## tetragonal Ca2MgNi4Al3 (P-4m2), +1.6% uniaxial strain along [001]
vdW-DF2 results
calculated band gap: 0.0 eV

## tetragonal CoNiAs (P4/nmm)
hybrid DFT (HSE06) results
calculated band gap: 0.0 eV

## CuS (C2/c)
DFT (PBEsol) results
calculated band gap: 0.0 eV

## orthorhombic AgSn4 (Ccce)
DFT-LDA results
calculated band gap: 0.0 eV

## In2ZrCl6 (R-3), on the lattice of In2ZrBr6
hybrid DFT (HSE06) results
calculated band gap: 3.7 eV

## trigonal Ca3Au2Zn2Sb4 (P-3m1), +1.2% biaxial strain in the (0001) plane
DFT (PBEsol) results
calculated band gap: 0.0 eV

## tetragonal Ba2Nb5O9 (P4/mmm), +1.5% biaxial strain in the (100) plane
DFT (r2SCAN) results
calculated band gap: 0.0 eV

## orthorhombic FeMn2PtNi4 (Pmmm)
DFT (r2SCAN) results
remark: not the ground state
calculated band gap: 0.0 eV

## tetragonal Cd4SSe2Te (I-42m)
SCAN0 results
calculated band gap: 2.3 eV

## trigonal Al3B3Sb4As2 (P3m1)
r²SCAN+rVV10 results
calculated band gap: 0.0 eV

## ReSnTeS2Se (Cm)
hybrid DFT (HSE06) results
calculated band gap: 0.0 eV

## tetragonal Nb5Ru (P4/mmm), +2% biaxial strain in the (001) plane
hybrid DFT (HSE06) results
calculated band gap: 0.0 eV